bare C54-TiSi2(001), surface Ti atom (bonded to 8 Si, and to Cl of the adsorbate; level with the adsorbate-free surface's top heavy atom; one of 2 alike) beside reacted TaCl5 (split into Cl4Ta (on Si and Ti) and Cl (on Ti)), coverage 0.64 per nm²
functional: r2SCAN+rVV10
remark: the thin slab distorts; the surface is metastable, as it has a lower form; other products may be lower
shortest bond length Ti-Si: 2.56 Å
longest bond length Ti-Si: 2.83 Å
bond length Ti-Cl (to the adsorbate): 2.90 Å